Calculated properties

Compound  Symmetry  System  Functional  Remark  Result
rhombohedral Sr₂PAt  R3̄m  sulfur incorporated on the phosphorus sublattice, on 1 of 7 sublattice sites  r²SCAN  -  unit-cell edge length a 4.543 Å; unit-cell parameter c 23.98 Å; mean dopant-site bond length (CN = 6) 3.076 Å; ΔV/V (per-atom volumes) -1.020 %
Y2Ni4GeAs3  P-4m2  neutral Ni-on-As antisite (4-fold site), 30-atom cell, from the pure elements  HSE06  doubtful: it includes the strain energy of another functional's geometry  E_form 0.6 eV